amorphous In-Zn oxide (In:Zn = 1:5), Zn atom (bonded to 4 O; 3.87 Å from the defect) at an O vacancy holding two H (charge 0; as two H on metals; the missing O was bonded to 4 Zn; nearest metals Zn at 1.9 Å, Zn at 1.9 Å, Zn at 2.3 Å, Zn at 2.4 Å and Zn at 3.1 Å) / DFT-r2SCAN (remark: not checked against measurements; a learned potential made the glass; with the core hole its sign may differ) / Zn 1s binding energy shift without final-state effects, relative to the Zn average in the defect-free film 0.43 eV / initial-state contribution to the Zn 1s binding energy shift, referenced to the same atom with no defect present -0.04 eV
a-InGaZnO (In:Ga:Zn = 2:1:2), Zn atom (bonded to 4 O; 3.77 Å from the defect) at interstitial H (charge +1; as a hydroxyl; nearest metals Zn at 2.4 Å, Zn at 2.5 Å, Zn at 2.5 Å, In at 2.6 Å and In at 3.0 Å) / DFT-r2SCAN (remark: not checked against measurements; a learned potential made the glass; includes a lasting rearrangement of the glass; without the cell's charged background, about 0.2 eV higher per unit of positive charge; with the core hole its sign may differ) / Zn 1s binding energy shift without final-state effects, relative to the Zn average in the defect-free film -0.17 eV / initial-state contribution to the Zn 1s binding energy shift, referenced to the same atom with no defect present 0.17 eV